| Formula | Case | Theory | Remark | E − Ewz [meV per formula unit] |
|---|---|---|---|---|
| sphalerite-structure AlN:(Mg,Mo) with 37.5 at.% Mg and 12.5 at.% Mo relative to all cations | fully relaxed, single Al₂₄Mg₁₈Mo₆N₄₈ SQS | r2SCAN | not checked against measurements; an electronic state is unsure; a structure has almost no gap, so the k-mesh may be too coarse | 5.3 |
| B1-phase AlN with In occupying 4.17% and Gd occupying 4.17% of cation sites | fully relaxed, single Al₄₄In₂Gd₂N₄₈ SQS | LDA | the same calculation in r2SCAN+rVV10 missed its lab check | 284.8 |
| layered hexagonal (held flat) ZnO with Ca on 16.7% of the cation sites | stress-free, one quasi-random Zn40Ca8O48 cell | LDA | not checked against measurements | 90.1 |
| B1-phase ZnO with Li occupying 25% and Ga occupying 25% of cation sites | fully relaxed, single Zn₂₄Li₁₂Ga₁₂O₄₈ SQS | HSE06 on r2SCAN+rVV10 geometries | the same calculation in r2SCAN+rVV10 missed its lab check | 91.5 |
| zinc blende GaN with Sr on 8.33% of the cation sites and Si on 8.33% of the cation sites | stress-free, one quasi-random Ga40Sr4Si4N48 cell | HSE06 on r2SCAN+rVV10 geometries | not checked against measurements | -0.3 |
| B1-phase AlN with Mg occupying 12.5% and Ge occupying 12.5% of cation sites | fully relaxed, single Al₃₆Mg₆Ge₆N₄₈ SQS | PBEsol | the same calculation in r2SCAN+rVV10 missed its lab check | 233.6 |
| B1-phase GaN with Zn occupying 12.5% and Sn occupying 12.5% of cation sites | fully relaxed, single Ga₃₆Zn₆Sn₆N₄₈ SQS | LDA | the same calculation in r2SCAN+rVV10 missed its lab check | 726.1 |
| sphalerite-type Zn₀.₆₇Mg₀.₃₃O with Ca occupying 16.7% of the cation sublattice | fully relaxed, single Zn₂₄Mg₁₆Ca₈O₄₈ SQS | r2SCAN | not checked against measurements | 42.9 |
| layered hexagonal (held flat) GaN with As on 4.17% of the anion sites | no external stress, supercell composition Ga₄₈N₄₆As₂ | r2SCAN | not checked against measurements | 518.1 |
| rock salt ZnO with Mn on 33.3% of the cation sites | stress-free, one quasi-random Zn32Mn16O48 cell | HSE06 on r2SCAN+rVV10 geometries | the same calculation in r2SCAN+rVV10 missed its lab check; an electronic state is unsure; a structure has almost no gap, so the k-mesh may be too coarse | 178.1 |
| rock salt Al0.67Sc0.33N with Mg on 8.33% of the cation sites and Si on 8.33% of the cation sites | stress-free, one quasi-random Al24Sc16Si4Mg4N48 cell | r2SCAN | the same calculation in r2SCAN+rVV10 missed its lab check | 174.3 |
| sphalerite-structure AlN:(Ca,Ge) with 25 at.% Ca and 25 at.% Ge relative to all cations | fully relaxed, single Al₂₄Ca₁₂Ge₁₂N₄₈ SQS | r2SCAN | not checked against measurements | 100.2 |